- CdZnSn2O6 (space group R3): MACE-MPA-0 (machine-learned potential) incompressibility 129 GPa